First-principles data

At the MACE-MPA-0 (machine-learned potential) level, InCuAl2O4 in P-6m2 shows a shear modulus (Hill average) of 76.01 GPa, a Young's modulus (Hill average) of 193.8 GPa, an elastic constant C11 of 270.7 GPa, an elastic constant C12 of 96.16 GPa, an elastic constant C13 of 42.73 GPa and an elastic constant C33 of 392.9 GPa.

At the PET-OMat-S (machine-learned potential) level, RhFeP2 in P2_1/m (remark: without LO-TO splitting) shows a highest zone-center phonon of 445 cm⁻¹.

According to r2SCAN+rVV10, Ti2Rh2Co2ZnAl in P-4m2 has a formation energy of -0.7 eV per atom.

According to DFT (PBEsol), Y3Co3Sn in Cmcm has a volume of 19 Å³ per atom.

At the PBEsol+SOC level, MnSe in P6_3/mmc (spins up-up-down-down) shows a magnetic moment of 0.0 μB per atom.

At the WC level, Dy2Pt5Si2 in P4/mmm shows a spin polarisation near the Fermi level of -90.81 % and a largest spin moment on one atom of 4.858 μB.

According to HSE06 hybrid DFT, Li2CuBiS4 in I-42m has a calculated band gap of 0.6 eV.

At the PBEsol+DMFT level, NbW2B6 in R-3m shows a largest lasting moment of a d shell in the paramagnet of 0.076 μB, a largest instantaneous moment of a d shell of 1.672 μB and a mass enhancement of the quasiparticles of 1.021.

According to HSE06 hybrid DFT, ordered Ba0.75Sr0.25Mg in P4/mmm (+3% uniaxial strain along [001], other dimensions held) has a density of states within about 0.2 eV of the Fermi level of 0.704 states/eV per atom.

At the MACE-MPA-0+D3(BJ) (machine-learned potential) level, Ba2LaRuO6 in R-3 (+3% uniaxial strain along [0001], other dimensions held) shows an energy relative to the unstrained cell of 6.907 meV/atom and a uniaxial stress, positive in tension of 4.432 GPa.

According to r2SCAN meta-GGA, MnSn6 in Cmcm (at 4 GPa) has a volume of 24 Å³ per atom.

At the r2SCAN meta-GGA level, Cd5Hg3Se6Te2 in R3m (-1.5% uniaxial strain along [1-100]) shows a volume of 30 Å³ per atom.